According to PBE, Ta replacing Nb in β-Nb2N (P-31m, #162) (5.56% Ta) has a D(E) averaged from about 0.4 eV below to about 0.4 eV above EF of 0.411 states/eV per atom.

At the r2SCAN level, a sheet of NbW3TeS3Se4 shows a D(E) averaged from about 0.4 eV below to about 0.4 eV above EF of 0.398 states/eV per atom and a mixing enthalpy ΔH_mix with respect to NbW3S4Se4 and NbW3Te4Se4 in the same 2D structure of 9.841 meV atom⁻¹.

According to PBE, trigonal NbW3S4Se4 (P3m1, #156) has a D(E) averaged from about 0.4 eV below to about 0.4 eV above EF of 0.200 states/eV per atom.

At the PBEsol level, Ta replacing Zr in tetragonal ZrCoNiSi2 (I-4m2, #119) (1 in 5) shows a D(E) averaged from about 0.4 eV below to about 0.4 eV above EF of 0.657 states/eV per atom, a spin polarisation near the Fermi level of 1.96 % and a largest local spin magnetic moment μ_spin of 0.313 μ_B.

According to r2SCAN, V2AlC MAX phase (P6_3/mmc, #194) has a D(E) averaged from about 0.4 eV below to about 0.4 eV above EF of 0.539 states/eV per atom.

At the PBE level, a neutral N vacancy (next to 3 Nb and 3 Zr) in rhombohedral Hf2Zr2NbN5 (R3m, #160) (40-atom cell) shows a D(E) averaged from about 0.4 eV below to about 0.4 eV above EF of 0.345 states/eV per atom.

At the PBE+D3(BJ) level, MoReS4 (C2/m) shows a D(E) averaged from about 0.4 eV below to about 0.4 eV above EF of 0.411 states/eV per atom.

At the LDA level, Ga replacing Al in CsCl-type IrAl (1 in 16) (remark: doubtful) shows a D(E) averaged from about 0.4 eV below to about 0.4 eV above EF of 0.272 states/eV per atom.

At the LDA level, orthorhombic Ti5V3Si8 (Cmmm, #65) shows a D(E) averaged from about 0.4 eV below to about 0.4 eV above EF of 0.690 states/eV per atom.

According to GFN1-xTB (tight binding), a sheet of Nb3SnSe6S2 has a D(E) averaged from about 0.4 eV below to about 0.4 eV above EF of 0.908 states/eV per atom.

According to r2SCAN+rVV10, tetragonal YLuB4C4 (P4/m, #83) has a D(E) averaged from about 0.4 eV below to about 0.4 eV above EF of 0.159 states/eV per atom.

At the r2SCAN level, a neutral Cr vacancy in C15 NbCr2 (24-atom cell) (remark: doubtful) shows a D(E) averaged from about 0.4 eV below to about 0.4 eV above EF of 0.914 states/eV per atom.